## BiSbTe$_3$ (R3m, no. 160), sheet, layer count 3
HSE03 results
calculated smallest direct gap: 0.626 eV

## Ti4AgZn, (110) film, about 8 Å thick, with Au for the outermost Ag
HSEsol results
density of states within about 0.2 eV of the Fermi level: 0.422 states/eV per atom
spin polarisation near the Fermi level: 24.81 %
largest spin moment on one atom: 1.131 μB